Computed values

With r2SCAN meta-GGA, we obtain for Na2Li2PtO4 (Cm, No. 8) (remark: doubtful: the cell and its end members may not have kept one structure) a ΔE_mix vs. I4/m Li4PtO4 and I4/m Na4PtO4 of 46.20 meV per atom.